r²SCAN run on Fe2Co13 (P-1) finished: Drude plasma energy ħΩ_p = 6.53 eV, r.m.s. Fermi speed = 5.19 ×10⁵ m/s, figure of merit ρ0λ = 8.31 ×10⁻¹⁶ Ω m², lowest plasma frequency ωp = 6.48 eV, largest intraband plasma frequency = 6.56 eV, ρλ along the most favorable axis = 8.10 ×10⁻¹⁶ Ω m²
r²SCAN run on LaTh3N4 (Cmmm) finished: Drude plasma energy ħΩ_p = 4.79 eV, r.m.s. Fermi speed = 6.43 ×10⁵ m/s, figure of merit ρ0λ = 14.6 ×10⁻¹⁶ Ω m², lowest plasma frequency ωp = 4.63 eV, largest intraband plasma frequency = 4.93 eV, ρλ along the most favorable axis = 14.3 ×10⁻¹⁶ Ω m²
r²SCAN run on Sr2Mg6Si3 (P-62m) finished: Drude plasma energy ħΩ_p = 2.35 eV, r.m.s. Fermi speed = 4.10 ×10⁵ m/s, figure of merit ρ0λ = 38.7 ×10⁻¹⁶ Ω m², lowest plasma frequency ωp = 1.71 eV, largest intraband plasma frequency = 3.28 eV, ρλ along the most favorable axis = 21.1 ×10⁻¹⁶ Ω m²
r²SCAN run on U2Ti (P6/mmm) finished: Drude plasma energy ħΩ_p = 3.90 eV, r.m.s. Fermi speed = 2.73 ×10⁵ m/s, figure of merit ρ0λ = 9.44 ×10⁻¹⁶ Ω m², lowest plasma frequency ωp = 3.58 eV, largest intraband plasma frequency = 4.47 eV, ρλ along the most favorable axis = 7.11 ×10⁻¹⁶ Ω m²
r²SCAN run on Ba2ZnIn3Al4 (P-4m2) finished: Drude plasma energy ħΩ_p = 3.67 eV, r.m.s. Fermi speed = 7.07 ×10⁵ m/s, figure of merit ρ0λ = 28.3 ×10⁻¹⁶ Ω m², lowest plasma frequency ωp = 1.91 eV, largest intraband plasma frequency = 4.28 eV, ρλ along the most favorable axis = 21.7 ×10⁻¹⁶ Ω m²
r²SCAN+rVV10 run on Y3Te2Se (I4/mmm) finished: Drude plasma energy ħΩ_p = 4.31 eV, r.m.s. Fermi speed = 6.12 ×10⁵ m/s, figure of merit ρ0λ = 18.0 ×10⁻¹⁶ Ω m², lowest plasma frequency ωp = 1.52 eV, largest intraband plasma frequency = 5.17 eV, ρλ along the most favorable axis = 13.0 ×10⁻¹⁶ Ω m²
r²SCAN run on MgIrIn (Pmmm) finished: Drude plasma energy ħΩ_p = 6.36 eV, r.m.s. Fermi speed = 10.2 ×10⁵ m/s, figure of merit ρ0λ = 12.7 ×10⁻¹⁶ Ω m², lowest plasma frequency ωp = 5.44 eV, largest intraband plasma frequency = 7.42 eV, ρλ along the most favorable axis = 10.4 ×10⁻¹⁶ Ω m²
r²SCAN run on PtSn4 (P4/nbm) finished: Drude plasma energy ħΩ_p = 4.98 eV, r.m.s. Fermi speed = 7.16 ×10⁵ m/s, figure of merit ρ0λ = 15.3 ×10⁻¹⁶ Ω m², lowest plasma frequency ωp = 4.88 eV, largest intraband plasma frequency = 5.17 eV, ρλ along the most favorable axis = 14.5 ×10⁻¹⁶ Ω m²
r²SCAN run on TiNbRhIr (I-4m2) finished: Drude plasma energy ħΩ_p = 5.32 eV, r.m.s. Fermi speed = 4.25 ×10⁵ m/s, figure of merit ρ0λ = 8.00 ×10⁻¹⁶ Ω m², lowest plasma frequency ωp = 4.97 eV, largest intraband plasma frequency = 5.49 eV, ρλ along the most favorable axis = 7.54 ×10⁻¹⁶ Ω m²
r²SCAN+rVV10 run on Fr2AuO2 (I4/mmm) finished: Drude plasma energy ħΩ_p = 0.80 eV, r.m.s. Fermi speed = 1.36 ×10⁵ m/s, figure of merit ρ0λ = 108 ×10⁻¹⁶ Ω m², lowest plasma frequency ωp = 0.22 eV, largest intraband plasma frequency = 0.97 eV, ρλ along the most favorable axis = 74.3 ×10⁻¹⁶ Ω m²
r²SCAN run on Hf2Pd3Au (P4mm) finished: Drude plasma energy ħΩ_p = 4.20 eV, r.m.s. Fermi speed = 6.44 ×10⁵ m/s, figure of merit ρ0λ = 18.4 ×10⁻¹⁶ Ω m², lowest plasma frequency ωp = 3.52 eV, largest intraband plasma frequency = 4.50 eV, ρλ along the most favorable axis = 15.7 ×10⁻¹⁶ Ω m²
r²SCAN run on Ti2Rh5Al (Pbam) finished: Drude plasma energy ħΩ_p = 2.96 eV, r.m.s. Fermi speed = 2.92 ×10⁵ m/s, figure of merit ρ0λ = 17.9 ×10⁻¹⁶ Ω m², lowest plasma frequency ωp = 2.06 eV, largest intraband plasma frequency = 3.35 eV, ρλ along the most favorable axis = 13.6 ×10⁻¹⁶ Ω m²
r²SCAN run on Li4MnPu3Se8 (R-3m) finished: Drude plasma energy ħΩ_p = 0.34 eV, r.m.s. Fermi speed = 0.42 ×10⁵ m/s, figure of merit ρ0λ = 233 ×10⁻¹⁶ Ω m², lowest plasma frequency ωp = 0.10 eV, largest intraband plasma frequency = 0.40 eV, ρλ along the most favorable axis = 163 ×10⁻¹⁶ Ω m²
r²SCAN run on Sc2Co2Si (C2/c) finished: Drude plasma energy ħΩ_p = 2.31 eV, r.m.s. Fermi speed = 2.72 ×10⁵ m/s, figure of merit ρ0λ = 27.5 ×10⁻¹⁶ Ω m², lowest plasma frequency ωp = 1.43 eV, largest intraband plasma frequency = 2.95 eV, ρλ along the most favorable axis = 18.3 ×10⁻¹⁶ Ω m²
r²SCAN run on Sr2Pt4AgSn3 (P-4m2) finished: Drude plasma energy ħΩ_p = 4.69 eV, r.m.s. Fermi speed = 6.66 ×10⁵ m/s, figure of merit ρ0λ = 15.2 ×10⁻¹⁶ Ω m², lowest plasma frequency ωp = 3.71 eV, largest intraband plasma frequency = 5.11 eV, ρλ along the most favorable axis = 12.6 ×10⁻¹⁶ Ω m²
r²SCAN run on ScRhGa (P-62m) finished: Drude plasma energy ħΩ_p = 3.21 eV, r.m.s. Fermi speed = 3.38 ×10⁵ m/s, figure of merit ρ0λ = 17.8 ×10⁻¹⁶ Ω m², lowest plasma frequency ωp = 2.70 eV, largest intraband plasma frequency = 4.05 eV, ρλ along the most favorable axis = 11.5 ×10⁻¹⁶ Ω m²
r²SCAN run on SrCu2Sn (R-3m) finished: Drude plasma energy ħΩ_p = 4.54 eV, r.m.s. Fermi speed = 8.18 ×10⁵ m/s, figure of merit ρ0λ = 20.4 ×10⁻¹⁶ Ω m², lowest plasma frequency ωp = 2.92 eV, largest intraband plasma frequency = 5.16 eV, ρλ along the most favorable axis = 16.5 ×10⁻¹⁶ Ω m²
r²SCAN run on Ni2RuPt3 (Cmmm) finished: Drude plasma energy ħΩ_p = 4.09 eV, r.m.s. Fermi speed = 2.87 ×10⁵ m/s, figure of merit ρ0λ = 9.39 ×10⁻¹⁶ Ω m², lowest plasma frequency ωp = 3.95 eV, largest intraband plasma frequency = 4.16 eV, ρλ along the most favorable axis = 8.95 ×10⁻¹⁶ Ω m²
r²SCAN run on Ti2VCu (P4/mmm) finished: Drude plasma energy ħΩ_p = 2.46 eV, r.m.s. Fermi speed = 2.29 ×10⁵ m/s, figure of merit ρ0λ = 20.4 ×10⁻¹⁶ Ω m², lowest plasma frequency ωp = 2.38 eV, largest intraband plasma frequency = 2.50 eV, ρλ along the most favorable axis = 19.3 ×10⁻¹⁶ Ω m²
r²SCAN run on CaScIn2 (P4/mmm) finished: Drude plasma energy ħΩ_p = 4.22 eV, r.m.s. Fermi speed = 7.65 ×10⁵ m/s, figure of merit ρ0λ = 22.7 ×10⁻¹⁶ Ω m², lowest plasma frequency ωp = 2.89 eV, largest intraband plasma frequency = 4.74 eV, ρλ along the most favorable axis = 18.6 ×10⁻¹⁶ Ω m²
r²SCAN+rVV10 run on SrCaBi4 (Pm) finished: Drude plasma energy ħΩ_p = 4.55 eV, r.m.s. Fermi speed = 9.17 ×10⁵ m/s, figure of merit ρ0λ = 24.6 ×10⁻¹⁶ Ω m², lowest plasma frequency ωp = 1.61 eV, largest intraband plasma frequency = 5.56 eV, ρλ along the most favorable axis = 17.1 ×10⁻¹⁶ Ω m²
r²SCAN run on Mo3Ga8 (C2/m) finished: Drude plasma energy ħΩ_p = 0.88 eV, r.m.s. Fermi speed = 2.77 ×10⁵ m/s, figure of merit ρ0λ = 198 ×10⁻¹⁶ Ω m², lowest plasma frequency ωp = 0.71 eV, largest intraband plasma frequency = 1.05 eV, ρλ along the most favorable axis = 172 ×10⁻¹⁶ Ω m²
r²SCAN+rVV10 run on SnIrSe3 (P21/m) finished: Drude plasma energy ħΩ_p = 1.77 eV, r.m.s. Fermi speed = 2.82 ×10⁵ m/s, figure of merit ρ0λ = 46.5 ×10⁻¹⁶ Ω m², lowest plasma frequency ωp = 1.42 eV, largest intraband plasma frequency = 2.13 eV, ρλ along the most favorable axis = 33.0 ×10⁻¹⁶ Ω m²
r²SCAN run on HfMn4Pt15 (P4/mmm) finished: Drude plasma energy ħΩ_p = 4.34 eV, r.m.s. Fermi speed = 3.93 ×10⁵ m/s, figure of merit ρ0λ = 11.9 ×10⁻¹⁶ Ω m², lowest plasma frequency ωp = 3.86 eV, largest intraband plasma frequency = 4.56 eV, ρλ along the most favorable axis = 10.7 ×10⁻¹⁶ Ω m²
r²SCAN+rVV10 run on La2YSnN (P4/mmm) finished: Drude plasma energy ħΩ_p = 4.06 eV, r.m.s. Fermi speed = 4.85 ×10⁵ m/s, figure of merit ρ0λ = 14.6 ×10⁻¹⁶ Ω m², lowest plasma frequency ωp = 4.00 eV, largest intraband plasma frequency = 4.19 eV, ρλ along the most favorable axis = 13.6 ×10⁻¹⁶ Ω m²
r²SCAN+rVV10 run on CaEuPBr (R3m) finished: Drude plasma energy ħΩ_p = 0.55 eV, r.m.s. Fermi speed = 1.49 ×10⁵ m/s, figure of merit ρ0λ = 383 ×10⁻¹⁶ Ω m², lowest plasma frequency ωp = 0.47 eV, largest intraband plasma frequency = 0.59 eV, ρλ along the most favorable axis = 333 ×10⁻¹⁶ Ω m²
r²SCAN run on Ta11Nb4B20 (Immm) finished: Drude plasma energy ħΩ_p = 5.79 eV, r.m.s. Fermi speed = 7.30 ×10⁵ m/s, figure of merit ρ0λ = 11.2 ×10⁻¹⁶ Ω m², lowest plasma frequency ωp = 5.33 eV, largest intraband plasma frequency = 6.35 eV, ρλ along the most favorable axis = 9.01 ×10⁻¹⁶ Ω m²
r²SCAN run on RaCrN3 (P2_1/m) finished: Drude plasma energy ħΩ_p = 1.19 eV, r.m.s. Fermi speed = 2.77 ×10⁵ m/s, figure of merit ρ0λ = 100 ×10⁻¹⁶ Ω m², lowest plasma frequency ωp = 0.74 eV, largest intraband plasma frequency = 1.56 eV, ρλ along the most favorable axis = 62.5 ×10⁻¹⁶ Ω m²
r²SCAN run on ZrNbCo (Fddd) finished: Drude plasma energy ħΩ_p = 2.74 eV, r.m.s. Fermi speed = 2.26 ×10⁵ m/s, figure of merit ρ0λ = 15.8 ×10⁻¹⁶ Ω m², lowest plasma frequency ωp = 2.39 eV, largest intraband plasma frequency = 3.00 eV, ρλ along the most favorable axis = 13.2 ×10⁻¹⁶ Ω m²
r²SCAN run on Rh2Ga9 (Pc) finished: Drude plasma energy ħΩ_p = 2.97 eV, r.m.s. Fermi speed = 5.01 ×10⁵ m/s, figure of merit ρ0λ = 30.8 ×10⁻¹⁶ Ω m², lowest plasma frequency ωp = 2.47 eV, largest intraband plasma frequency = 3.33 eV, ρλ along the most favorable axis = 25.9 ×10⁻¹⁶ Ω m²
r²SCAN run on Ru2Rh5Pt5 (C2/m) finished: Drude plasma energy ħΩ_p = 4.76 eV, r.m.s. Fermi speed = 3.26 ×10⁵ m/s, figure of merit ρ0λ = 7.91 ×10⁻¹⁶ Ω m², lowest plasma frequency ωp = 4.54 eV, largest intraband plasma frequency = 4.97 eV, ρλ along the most favorable axis = 7.19 ×10⁻¹⁶ Ω m²
r²SCAN run on YRhPdGe2 (P4/nmm) finished: Drude plasma energy ħΩ_p = 4.52 eV, r.m.s. Fermi speed = 6.20 ×10⁵ m/s, figure of merit ρ0λ = 15.4 ×10⁻¹⁶ Ω m², lowest plasma frequency ωp = 3.49 eV, largest intraband plasma frequency = 4.96 eV, ρλ along the most favorable axis = 12.7 ×10⁻¹⁶ Ω m²